{"formula": "tetragonal rutile vanadium dioxide", "case": "neutral vacant vanadium site, supercell size: 24 atoms, chemical potential limit: O-rich", "xc": "DFT (PBE)", "formation enthalpy [eV]": -2.69}
{"formula": "rutile chromium dioxide", "case": "(001) slab, 5.8 Å thin film", "xc": "DFT (PBE)", "specific surface energy [J m-2]": 1.11}
{"formula": "PtSeTe", "sg": "P3m1, #156", "case": "(11-20) slab, 11.8 Å thin film", "xc": "DFT (PBEsol)", "specific surface energy [J m-2]": 0.96}
{"formula": "NiRb2O2", "sg": "I4/mmm, #139", "xc": "r2SCAN meta-GGA", "maximum atom-resolved spin moment [μB]": 1.279}
{"formula": "PtIr", "sg": "P4/mmm, #123", "xc": "DFT (PBE)", "volume [Å3/atom]": 15.1}
{"formula": "GaNbSi2", "sg": "P21", "xc": "DFT (PBEsol)", "minimum interatomic distance [Å]": 2.535}
{"formula": "AlGa3N4", "sg": "Pm, #6", "xc": "DFT (PBEsol)", "average distance between N and its 4 nearest neighbours [Å]": 1.934}
{"formula": "HgCd3Se4", "sg": "Pc, #7", "xc": "DFT (PBEsol)", "remark": "doubtful: the gap is so narrow that the bands may be crossed or inverted", "theoretical energy band gap [eV]": 0.11}
{"formula": "RbKCs2S6", "sg": "Cm, #8", "case": "(010) slab, 15.3 Å thin film", "xc": "DFT (PBEsol)", "theoretical energy band gap [eV]": 1.39}
{"formula": "Hg2Na", "sg": "P6/mmm, #191", "case": "(11-20) slab, 10.3 Å thin film", "xc": "PET-OMat-S (machine-learned potential)", "specific surface energy [J m-2]": 0.29}
{"formula": "CuAuGe2", "sg": "P-3m1, #164", "xc": "DFT (PBE)", "volume [Å3/atom]": 18.0}
{"formula": "Zr2SrBaO6", "sg": "Imm2, #44", "xc": "DFT (PBEsol)", "crystal density [g/cc]": 5.896, "mean distance to the closest neighbouring atom [Å]": 2.190, "average distance between Zr and its 6 nearest neighbours [Å]": 2.095}